First-principles data

Formula & Space group & System & Functional & Remark & Result \\
\hline
Zr2Ti2GeSi & P4mm & - & HSE06 & without LO-TO splitting & highest-frequency Γ mode without LO–TO splitting 353 1/cm \\
InGa2N3 & P3m1 & in the InAl2N3 lattice & SCAN0 & - & calculated VBM–CBM gap 2.85 eV \\
TiTeSe2S2 & P-1 & in the HfTeSe2S2 lattice & rVV10 & without LO-TO splitting & highest-frequency Γ mode without LO–TO splitting 272 1/cm \\
GaAlBSb3 & Imm2 & - & MACE-MPA-0 (machine-learned potential) & - & cell volume per atom 25.6 Å^3/atom \\
SrBeSbH & P3m1 & - & PBEsol & - & total (electronic + ionic) dielectric constant 14.0 \\
Si6C4SnGe & Cm & - & PBEsol & - & ΔEf 0.47 eV per atom \\
Ru2Cu2Co & Immm & - & PET-OMat-S (machine-learned potential) & - & ΔEf 0.24 eV per atom \\
Ti2ZnPb & P4/mmm & - & r2SCAN+rVV10 & - & ΔEf -0.15 eV per atom \\
PdS2F & C2221 & - & r2SCAN & - & cell volume per atom 16.5 Å^3/atom \\
Ir5Ni & P4/mmm & - & r2SCAN & without LO-TO splitting & highest-frequency Γ mode without LO–TO splitting 253 1/cm \\
MnScAlS2Se2 & P1 & - & PBEsol & doubtful & hole effective mass (harmonic mean over directions) 1.940 m₀ \\
TiPt2Se4Te2 & P-3m1 & - & rVV10 & - & min. optical phonon freq. at Γ (imag. as negative) 25.61 1/cm \\